Simulation summary

r²SCAN+rVV10 run on C13H9NO4 (space group P-1, No. 2) finished: shear modulus = 5.4 GPa, Young's modulus = 14.5 GPa, Poisson ratio = 0.34, density = 1.63 g/cm³, hydrostatic bulk modulus = 14.4 GPa, universal anisotropy index = 15
DFT-r2SCAN run on MgNi3In2 (space group Cmmm, No. 65) finished: energy of formation = -0.15 eV/atom
DFT-r2SCAN run on full-Heusler Mn2TiSi finished: interband ε2 (0.5 eV) = 28, interband ε2 (0.75 eV) = 22, interband ε2 (1 eV) = 17, interband ε2 (1.25 eV) = 14, interband ε2 (1.5 eV) = 15, interband ε2 (2 eV) = 27
DFT-r2SCAN run on TaVGaC (space group P-3m1, No. 164) finished: absorption of a small sphere in water (400 to 700 nm) = 12 μm²/μm³, absorption of a small sphere in water (700 to 1350 nm) = 5.3 μm²/μm³
DFT-r2SCAN run on LaAu2Al (space group Pnma, No. 62) finished: states at the Fermi level = 0.61 per eV per atom
DFT-r2SCAN run on VAu5 (space group Cmmm, No. 65) (remark: metallic, and in good metals electrons carry most of the heat) finished: bulk over shear modulus = 4.45, longitudinal sound speed = 3.39 km/s, transverse sound speed = 1.41 km/s, mean sound speed = 1.59 km/s, Debye temperature = 184 K, minimum lattice thermal conductivity = 0.52 W/(m K)
DFT-r2SCAN run on LaNiCu2 (space group P-1) finished: elastic constant (C11) = 140 GPa, elastic constant (C12) = 84.3 GPa, elastic constant (C13) = 74.0 GPa, elastic constant (C22) = 125 GPa, elastic constant (C23) = 53.2 GPa, elastic constant (C33) = 145 GPa
r²SCAN+rVV10 run on RbAg2PSe4 (space group I-42m) finished: nearest neighbours (P–Se) = 2.22 Å, nearest neighbours (Ag–Se) = 2.70 Å, nearest neighbours (Rb–Se) = 3.34 Å
DFT-HSE06 run on C10H14N2O4Se (space group P21) finished: calculated least direct gap = 4.09 eV, calculated band gap with spin-orbit coupling = 4.03 eV
r²SCAN+U run on Li2MnF5 (space group C2/c) finished: quadrupole coupling size (Mn) = 46.3 MHz, highest NQR line (Mn) = 13.8 MHz
DFT-r2SCAN run on Zn7P10 (space group Fdd2, No. 43) finished: distance to the next valence band = 0.04 eV
DFT-r2SCAN run on MnCu6Zn (space group C2/m) finished: volume = 12.1 Å³/atom